Computed values

PBEsol ΔSCF on r2SCAN+rVV10 geometries gives a surface Ru atom (bonded to H and 9 Ru; level with the adsorbate-free surface's top heavy atom) beside intact adsorbed Mo(NtBu)2(NMe2)2 on clean Ru(0001) surface (areal coverage of 0.63 per square nanometer) (remark: its lab check passed, but had no case like this; partly dissociated, with a bond stretched by over 18%) a core-level Ru 3d5/2 binding energy (from the Fermi level, calibrated to one measured line) of 279.67 eV and a core-level Ru 3d5/2 binding-energy shift (relative to the substrate's own line) of -0.32 eV.
PBEsol ΔSCF on r2SCAN+rVV10 geometries predicts that a Ru atom (in C8H10O2Ru; bonded to 6 C, and to 2 W of the surface) of the adsorbed product of the step Ru(dmbd)(CO)3 → Ru(dmbd)(CO)2* + CO* (dmbd = 2,3-dimethylbutadiene) on clean W(110) surface (areal coverage of 0.88 per square nanometer) (remark: its lab check passed, but had no case like this; its calibration, in a metal, may not carry over; the product may have lower forms; less sure for a transition metal in a compound) has a core-level Ru 3d5/2 binding energy (from the Fermi level, calibrated to one measured line) of 280.23 eV.